Computed values

Q: What does r2SCAN+rVV10 give for antipolar orthorhombic (Pbca) ZrO2 with Nd on 6.25% of the cation sites and compensating vacancies on 1.56% of the O sites (clamped to the polar phase's (001) plane at 0% biaxial strain, in its own lowest orientation, one quasi-random Zr30Nd2O63 cell)?
A: The mean Bader charge of Nd is 2.20 e, the mean Bader charge of Zr is 2.69 e and the mean Bader charge of O is -1.35 e.